crystal	symmetry	case	method	remark	result
SrZn2Ti2O7	Imm2	-	r2SCAN	-	second-order elastic constant C11 194 GPa; second-order elastic constant C12 140 GPa; second-order elastic constant C13 83.3 GPa; second-order elastic constant C22 174 GPa; second-order elastic constant C23 97.6 GPa; second-order elastic constant C33 116 GPa
CaPO3	P21/c	at 300 K	r2SCAN	-	phonon thermal conductivity along the a axis 5.5 W m⁻¹ K⁻¹; κL,b 2.7 W m⁻¹ K⁻¹; c-axis lattice thermal conductivity 4.3 W m⁻¹ K⁻¹
stannite-type Ag2ZnSnS4	-	holes in the valence band	r2SCAN with spin–orbit coupling	The undoped crystal's own electrons and holes change the coefficient by 10 μV/K or more up to 10¹⁸ per cm³ at 600 K and up to 10¹⁹ at 900 K, and the second set's often at heavier doping and lower temperature too. Those values, of which some even have their sign reversed, hang on the gap, and on giving electrons and holes the same relaxation time. r2SCAN usually makes a gap too narrow. HSE06 gives these bands a gap of 1.34 eV	thermopower at 300 K for a doping level of 1e+18 cm⁻³ 566 μV K⁻¹; thermopower at 300 K for a doping level of 1e+19 cm⁻³ 370 μV K⁻¹; thermopower at 300 K for a doping level of 1e+20 cm⁻³ 189 μV K⁻¹; thermopower at 300 K for a doping level of 1e+21 cm⁻³ 68 μV K⁻¹
YCoF5	C2/c	-	r2SCAN+U	-	frequency of the highest phonon mode 626 cm^-1; highest long-wavelength LO phonon frequency ωLO 626 cm^-1; average phonon wavenumber 255 cm^-1; first-moment Debye temperature 489 K; largest phonon band gap 0 cm^-1; phonon zero-point energy EZP 47.4 meV/atom